* FeTi$_6$Si$_2$ in P$\bar{6}$2m: r²SCAN bulk modulus 146 GPa
* AuAsSe in P2$_1$/c: r2SCAN+rVV10 bulk modulus 40 GPa